{"compound": "Sr2Ag3Al4Sn", "space_group": "P-4m2", "method": "r2SCAN meta-GGA", "width of hyperbolic range [eV]": 0.00, "mean interband ε2 from 800 to 2500 nm": 33}
{"compound": "BaMg4Cu", "space_group": "Pmma", "method": "r2SCAN meta-GGA", "width of hyperbolic range [eV]": 0.00, "mean interband ε2 from 800 to 2500 nm": 38}
{"compound": "Ta2S", "space_group": "P4/nmm", "method": "r2SCAN+rVV10", "width of hyperbolic range [eV]": 0.00, "mean interband ε2 from 800 to 2500 nm": 46}
{"compound": "V6CP2", "space_group": "C2/m", "method": "r2SCAN meta-GGA", "width of hyperbolic range [eV]": 0.00, "mean interband ε2 from 800 to 2500 nm": 47}
{"compound": "NbVMo3", "space_group": "Cmcm", "method": "r2SCAN meta-GGA", "width of hyperbolic range [eV]": 0.00, "mean interband ε2 from 800 to 2500 nm": 42}
{"compound": "Sr2PdSi", "space_group": "Amm2", "method": "r2SCAN meta-GGA", "width of hyperbolic range [eV]": 0.34, "mean interband ε2 from 800 to 2500 nm": 12}
{"compound": "Cu2Au2Zn3", "space_group": "R-3m", "method": "r2SCAN meta-GGA", "width of hyperbolic range [eV]": 0.00, "mean interband ε2 from 800 to 2500 nm": 16}
{"compound": "SrMg2In", "space_group": "Cmcm", "method": "r2SCAN meta-GGA", "width of hyperbolic range [eV]": 0.00, "mean interband ε2 from 800 to 2500 nm": 34}
{"compound": "Nb3C2As", "space_group": "P63/mmc", "method": "r2SCAN meta-GGA", "width of hyperbolic range [eV]": 0.00, "mean interband ε2 from 800 to 2500 nm": 52}
{"compound": "Ni6InBi", "space_group": "P4/mmm", "method": "r2SCAN meta-GGA", "width of hyperbolic range [eV]": 0.00, "mean interband ε2 from 800 to 2500 nm": 67}
{"compound": "TiW", "space_group": "P21/m", "method": "r2SCAN meta-GGA", "width of hyperbolic range [eV]": 0.00, "mean interband ε2 from 800 to 2500 nm": 49}
{"compound": "Mg3IrPd2Ga3", "space_group": "P-62m", "method": "r2SCAN meta-GGA", "width of hyperbolic range [eV]": 0.00, "mean interband ε2 from 800 to 2500 nm": 37}
{"compound": "AuNb2Te4", "space_group": "P3m1", "method": "r2SCAN+rVV10", "width of hyperbolic range [eV]": 0.00, "mean interband ε2 from 800 to 2500 nm": 4.1}
{"compound": "Ti5Sn", "space_group": "P-62m", "method": "r2SCAN meta-GGA", "width of hyperbolic range [eV]": 0.00, "mean interband ε2 from 800 to 2500 nm": 39}
{"compound": "BaNiIrP2", "space_group": "I-4m2", "method": "r2SCAN meta-GGA", "width of hyperbolic range [eV]": 0.00, "mean interband ε2 from 800 to 2500 nm": 20}
{"compound": "BaSrPdIn", "space_group": "R3m", "method": "r2SCAN+rVV10", "width of hyperbolic range [eV]": 0.00, "mean interband ε2 from 800 to 2500 nm": 27}